compound  symmetry  system  functional  remark  electron effective mass [m₀]
ordered MoS$_{0.5}$Te$_{1.5}$  Imm2  +1% biaxial strain parallel to (010)  r2SCAN+rVV10  -  0.60
ordered SrHf$_{0.5}$Zr$_{0.5}$O$_3$  Pmma  -  PBEsol  -  0.60
In3Al2P2Sb3  Imm2  -  r²SCAN  -  0.06
GeHf$_5$N$_8$  Pm  -  PW91  doubtful  0.45
CuLuPI  P3m1  -  PBEsol  -  0.44
SnCdTl$_2$Te$_4$  I$\bar{4}$2m  uniaxial strain ∥ [110]: -0.75%  PBE  doubtful  0.18
Ti$_2$PbBaO$_6$  Amm2  -  PBEsol  doubtful  0.78
Zr$_2$PbBaO$_6$  Pmm2  +3% (100) biaxial strain, out-of-plane dimension fixed  PBEsol  -  0.70